{"formula": "Hf2CoNi", "sg": "Amm2", "xc": "r2SCAN meta-GGA", "shortest Co–Ni bond length [angstrom]": 2.63, "shortest Hf–Co bond length [angstrom]": 2.64}
{"formula": "LaTiIr", "sg": "P4/nmm", "xc": "r2SCAN meta-GGA", "shortest Ti–Ir bond length [angstrom]": 2.57, "shortest La–Ir bond length [angstrom]": 2.96}